Task: estimate the r²SCAN+rVV10 result for BiO in #164.
Answer: density 9.21 g/cm^3 and cohesive energy Ec 3.71 eV/atom

Experiment gives RuO4 (monoclinic, C2/c) a density of 3.29 g/cm³ (298 K).
Task: estimate the r²SCAN+rVV10 result for RuO4 in #161.
Answer: density 3.67 g/cm^3, energy above the lowest-energy combination of other phases 101 meV atom⁻¹ and cohesive energy Ec 4.29 eV/atom

Q: What does an independent-particle absorption spectrum with spin-orbit coupling (r²SCAN, with HSE06's shift) give for ScTeCl in Pmmn (gap: HSE06, wavelength: 589, thickness: 500)?
A: The computed absorption onset relative to the band gap with spin–orbit coupling is 0.48 eV, the refractive index n at 589 nm (with SOC) is 3.03 and the birefringence at 589 nm with SOC is 0.761.

Task: estimate the r²SCAN+rVV10 result for LiSi2P5 in #12 (temperature: 300).
Answer: κL along the highest-κ direction at 300 K (r2SCAN, BTE) 12.03 W/m-K, minimum over directions of the lattice thermal conductivity (LTC) at 300 K using r²SCAN with a dispersion correction 1.34 W/m-K, κL,max/κL,min (r2SCAN+vdW, 300 K) 9.0, isotropic average of the lattice thermal conductivity tensor at 300 K without isotopic disorder (phonon Boltzmann equation, r2SCAN meta-GGA) 5.15 W/m-K, mode-averaged phonon linewidth normalized by frequency at 300 K in r2SCAN with van der Waals corrections 2.4 % and wave-like tunneling fraction of the lattice thermal conductivity at 300 K from the Boltzmann transport equation with r2SCAN 4 %

Q: What does r²SCAN+rVV10, from the optical spectrum give for SbAs in Fm-3m?
A: The Drude plasma energy ħω_p is 6.79 eV.

Q: What does r2SCAN give for K2Cu5Te5 in #63?
A: The net magnetization is 0.00 μ_B/atom.

Task: estimate the r2SCAN result for C14 Laves phase Na2Ba in #194.
Answer: width of the energy window where the principal components of Re ε differ in sign 0.00 eV, CIELAB chroma C*ab 9, CIELAB L* 89, red–green coordinate a* -3, CIELAB yellow-blue coordinate b* 9 and lowest of the three principal plasma energies 1.90 eV

Q: What does r²SCAN+rVV10 give for PdPtBi4 in #123?
A: The net magnetization is 0.00 μ_B/atom.

Q: What does HSE06 give for Rb2SnBi2 in #72?
A: The computed energy band gap is 0.84 eV.

Q: What does r2SCAN give for CsWAsO6 in #149 (remark: without LO-TO splitting)?
A: The highest-frequency Γ mode without LO–TO splitting is 808 cm⁻¹.

Q: What does r²SCAN, from the optical spectrum give for NaGe in #123?
A: The Drude plasma energy ħω_p is 8.34 eV.

Task: estimate the optB86b-vdW result for AcBiTe in #139.
Answer: net magnetization 0.00 μ_B/atom

In experiments on KCaF3 (Pnma), the band gap is 10.86 eV.
Task: estimate the HSE06 result for KCaF3 in Pm-3m.
Answer: computed minimum vertical gap between the valence and conduction bands 8.61 eV

Task: estimate the HSE06 result for Na3AlF6 in #163.
Answer: computed minimum vertical gap between the valence and conduction bands 9.25 eV

Q: What does rev-vdW-DF2 give for MgBeBr4 in Cmcm?
A: The ΔEf is -1.22 eV/atom.

Task: estimate the r²SCAN+rVV10 result for ordered Mg0.5Hg0.5O in #166.
Answer: density 8.12 g/cm^3, energy above the lowest-energy combination of other phases 1 meV atom⁻¹ and cohesive energy Ec 3.80 eV/atom